Calculated properties

formula, space group, case, functional, remark, result
low-density a-InGaZnO4 (ρ = 5.53 g/cm³), -, "In atom (neighbours O at 2.07, 2.11, 2.12, 2.18 and 2.24 Å; H at 2.43 Å; nearest metal Zn at 3.05 Å; 2.43 Å from the defect) at interstitial H (charge 0; as H on metal; nearest metals Zn at 1.8 Å, In at 2.4 Å, Zn at 2.5 Å, In at 2.9 Å and Ga at 3.2 Å)", r2SCAN, a learned potential made the glass; this form is never the stable one in HSE06, net s spin on the atom (in its PAW sphere) -0.004 electrons; net p spin on the atom (in its PAW sphere) -0.004 electrons; net d spin on the atom (in its PAW sphere) 0.002 electrons
gaseous Pd, -, name: palladium atom, ωB97M-V//ωB97X-D3(BJ), not checked against measurements, adiabatic ionization energy 8.28 eV
α-cristobalite SiO2(101) surface with 4.9 single silanol groups per nm², -, "C atom (in C8H23HfN4; bonded to 3 H and N; C-N 1.47 Å; one of 2 alike) of the adsorbed product of the step O-Hf(NEtMe)3* + Me2NNH2 → O-Hf(NEtMe)2(NHNMe2)* + HNEtMe (earlier: Hf(NEtMe)4 binds at O-H and loses NEtMe as HNEtMe), surface coverage 0.61 nm⁻²", HSE06 ΔSCF on r2SCAN+rVV10 geometries, not checked against measurements; the product may have lower forms, core-level C 1s binding-energy shift (relative to C bonded to 3 H and N in gaseous Me2NNH2) -0.04 eV
In2O3 (amorphous), -, "O atom (bonded to 4 In at 2.08 to 2.52 Å), defect-free, melt-quenched sample 2", r2SCAN, such values missed their lab check; a learned potential made the glass, quadrupole coupling C_Q of ¹⁷O -3.53 MHz; field-gradient asymmetry η 0.34
Al, No. 225, substitutional lithium atom, r2SCAN + defect scattering theory, -, residual resistivity in the dilute limit 0.821 μΩ cm per at.%
amorphous indium gallium zinc oxide with an atomic ratio of In:Ga:Zn = 5:1:6, -, metal atom (of those within 4 Å) whose 1s level changes most at an O vacancy (charge +2), LAK on r2SCAN geometries, "such values missed their lab check, which had only other elements; a learned potential made the glass; some sites aren't minima in HSE06; some sites include a lasting rearrangement of the glass", size of the quadrupole coupling C_Q of ¹¹⁵In (mean over 8 sites where that is In) 321 MHz; size of the quadrupole coupling C_Q of ¹¹⁵In (lowest of 8 sites where that is In) 171 MHz; size of the quadrupole coupling C_Q of ¹¹⁵In (highest of 8 sites where that is In) 583 MHz; scatter (1σ) of the size of the quadrupole coupling C_Q of ¹¹⁵In (over 8 sites where that is In) 139 MHz; size of the quadrupole coupling C_Q of ¹¹⁵In (mean over the 4 sites where it's bonded to 4 O) 403 MHz; size of the quadrupole coupling C_Q of ¹¹⁵In (mean over the 3 sites where it's bonded to 5 O) 237 MHz
Si42C10O64 model of amorphous silicon oxycarbide containing 9 at.% carbon and no hydrogen, -, "reaction Si-C + HF → Si-F + H-C of one molecule with one Si-C bond, at one 1.97 Å Si–C bond selected for a low transition-state energy, attacked Si coordinated by 2 O and 2 C, leaving C by 4 Si at 84°, 104° and 129° to that bond", rev-vdW-DF2 on r2SCAN+rVV10 geometries, the same calculation in r2SCAN+rVV10 missed its lab check on reaction energies; the glass is a bond-switching model, "reaction energy (from the free gas and the empty glass, negative if favourable) -0.60 eV"
phosphosilicate glass (PSG) with P:Si = 1:8 (Si32P4O74 model), -, "reaction P=O + HF → P(F)-OH of one molecule with one P=O bond, at one 1.46 Å bond picked as typical, with the attacked P bonded to 4 O, and the double bond's O to 1 P, at the transition state", r2SCAN+rVV10, the glass is a bond-switching model, Bader charge of the attacked P 3.79 e; Bader charge of the double bond's O -1.44 e; Bader charge of the molecule's F -0.80 e; Bader charge of the transferred H 0.69 e
bare Cu(111) surface, -, "reaction [C5H4N]* + Hf(OtBu)4 → OtBu* + [C5H4N]Hf(OtBu)3* (Hf(OtBu)4 = tetrakis(tert-butoxo)hafnium) at a full inhibitor layer of pyridine (bound by pyridine → C5H4N* + ½ H2; 4.7 per nm²), supercell area of 1.48 nm²", optB88-vdW//r2SCAN+rVV10, "not checked against measurements; a surface atom is drawn up, over an unknown barrier; from a constrained structure, not a true saddle", transition-state energy (relative to the separated reactants) 3.34 eV; activation barrier (from the adsorbed state) 4.51 eV
(111)-oriented TiN with O on every N site of the next growth layer and H attached to one of every three such O atoms, -, "Cl atom (in Cl3Hf; bonded to Hf; one of 3 alike) of the adsorbed product of the step O-H* + HfCl4 → O-HfCl3* + HCl, surface coverage 1.08 nm⁻²", PBEsol ΔSCF on r2SCAN+rVV10 geometries, "its lab check passed, but had no case like this; an idealized termination; the product may have lower forms", "core-level Cl 2p3/2 binding energy (from the Fermi level, calibrated to one measured line) 198.54 eV"
bare W(110) surface, -, "reaction HfCpCl3 → C5H4Cl3Hf* + H* (by C-H scission; HfCpCl3 = trichloro(cyclopentadienyl)hafnium) at a full inhibitor layer of aniline (bound by aniline → C6H6N* + ½ H2; 2.0 per nm²), supercell area of 1.48 nm²", rev-vdW-DF2//r2SCAN+rVV10, not checked against measurements, "transition-state energy (relative to the separated reactants) -0.38 eV; activation barrier (from the adsorbed state) 0.46 eV; shift of the transition-state energy by the inhibitor (inhibited less uninhibited surface, each at its best site) 2.07 eV; reaction energy (from the separated reactants to the adsorbed products) -0.72 eV"
non-crystalline Ga-Zn oxide of metal composition Ga:Zn = 1:2, -, "Ga atom (neighbours O at 1.86, 1.87, 1.96 and 2.23 Å; nearest metal Zn at 2.87 Å; 1.9 Å from the defect) with the most spin in its sphere at an O vacancy (charge +1; the missing O was bonded to 2 Ga and 1 Zn; nearest metals Zn at 1.8 Å, Ga at 1.9 Å, Ga at 2.3 Å, Zn at 2.8 Å and Ga at 3.4 Å)", r2SCAN, not checked against measurements; a learned potential made the glass; it may ionize in a larger cell; this method's Ga and In couplings were 30 to 70% too small in two measured radicals; the isotropic part lacks core polarization; this form is never the stable one in HSE06, isotropic ⁶⁹Ga hyperfine coupling 1427 MHz; principal ⁶⁹Ga hyperfine value (smallest in size) 1377 MHz; principal ⁶⁹Ga hyperfine value (middle in size) 1382 MHz; principal ⁶⁹Ga hyperfine value (largest in size) 1523 MHz
monoclinic HfO2, P21/c, "interstitial H next to interstitial N, charge 0, C1 symmetry, local vibrational mode: the highest of 4, mainly a stretch of N-H", r2SCAN, -, anharmonic fundamental wavenumber (along this mode alone) 3222 cm-1; anharmonic first-overtone wavenumber 6258 cm-1; anharmonic fundamental wavenumber (with D in place of H) 2389 cm-1; anharmonic H/D wavenumber ratio 1.348; anharmonic change of the wavenumber (from the harmonic one) -5.2 %
an isolated pair of neutral O and Mg atoms, -, "lowest electronic state found, spin-unrestricted", scalar-relativistic r2SCAN, "spin-contaminated, so the true ground state's may differ", net number of unpaired spins (1.5 Å apart) 0.00
α-Ga2O3, -, substitutional nickel on the gallium site, HSE06, -, "distance from the Ni atom to its nearest neighbour, O (charge 0) 1.91 Å; displacement of the Ni atom from the lattice site (charge 0) 0.12 Å; distance from the Ni atom to its nearest neighbour, O (charge -1) 2.01 Å; displacement of the Ni atom from the lattice site (charge -1) 0.03 Å"
Co(iPr-dad) adsorbed on Co/Si-terminated CoSi2(110), -, "iPr-dad: 1,4-diisopropyl-1,4-diazabutadiene", rev-vdW-DF2, -, net Bader charge on the adsorbate -1.24 e; work function change on adsorption (one adsorbate per 1.62 nm²) -0.94 eV; highest harmonic wavenumber of the adsorbate 3018 cm-1